Computed values

* NbRhSi (Pnma): r²SCAN energy width of the hyperbolic regime 0.00 eV, C* value in CIELAB colour space 3, L* 79, colour coordinate a* 1, CIE b* 3, minimum principal-axis plasma energy ħω_p,min 1.66 eV
* C14 SrMg$_{2}$: r²SCAN energy width of the hyperbolic regime 0.00 eV, C* value in CIELAB colour space 9, L* 87, colour coordinate a* 8, CIE b* 4, minimum principal-axis plasma energy ħω_p,min 3.45 eV
* BaBi$_{2}$Sb (P4/mmm): r²SCAN energy width of the hyperbolic regime 0.00 eV, C* value in CIELAB colour space 6, L* 88, colour coordinate a* 1, CIE b* 6, minimum principal-axis plasma energy ħω_p,min 6.14 eV
* Mg$_{4}$Cd$_{2}$In$_{2}$Te (P$\bar{3}$m1): r²SCAN energy width of the hyperbolic regime 0.00 eV, C* value in CIELAB colour space 1, L* 92, colour coordinate a* -1, CIE b* 0.00, minimum principal-axis plasma energy ħω_p,min 3.81 eV